DFT results

rutile TiO<sub>2</sub> (P4<sub>2</sub>/mnm, tetragonal), titanium-site molybdenum, charge 0, spin 1, about C2h symmetry, nucleus: Ti with 6 O at 1.93 to 2.00 Å, 3.59 Å from the atom with the most spin, mean of 2 alike
functional: HSE06
remark: not checked against measurements
quadrupole coupling eQVzz/h of ⁴⁷Ti: -17.9 MHz
field-gradient asymmetry η: 0.27